According to DFT-HSE06, RbKMgSnTe4 (space group P4222) has a configurational energy (I222 ordering taken as zero) of 78.29 meV per atom.